First-principles data

Within PBEsol, polar orthorhombic (Pca21) ZrO2 with Sc on 6.25% of the cation sites and Cl on 3.12% of the anion sites (σ = 0, one Zr30Sc2O62Cl2 SQS supercell, coherent polarization reversal with polar/spacer layer exchange) (remark: the same calculation in r2SCAN+rVV10 missed its lab check; real films switch at far lower fields) is found to have an intrinsic coercive field from the path's steepest slope (forward) of 10.0 MV/cm and an intrinsic coercive field from the path's steepest slope (backward) of 1.6 MV/cm.
Within LDA, polar orthorhombic (Pca21) ZrO2 (film orientation (101), biaxial strain +1%, switching mode uniform, path via tetragonal) (remark: the same calculation in r2SCAN+rVV10 missed its lab check; real films switch at far lower fields) is found to have an intrinsic coercive field from the path's steepest slope (forward) of 10.2 MV/cm and an intrinsic coercive field from the path's steepest slope (backward) of 10.2 MV/cm.